Task: estimate the DFT (r2SCAN) result for YPtCuSi$_{2}$ (space group P4/nmm, #129).
Answer: mean Y Bader volume 14.9 Å^3, mean Pt Bader volume 25.7 Å^3, mean Cu Bader volume 14.7 Å^3 and mean Si Bader volume 13.8 Å^3

Q: What does DFT (r2SCAN) give for Rh8AuB5 (space group C2/m)?
A: The DOS at E$_{F}$ is 0.45 per eV per atom.